HSE06 run on LiTlCoF6 (space group #102) finished: calculated E_gap = 2.64 eV
HSE06 run on SrGaBrCl2 (space group #11) finished: calculated E_gap = 4.24 eV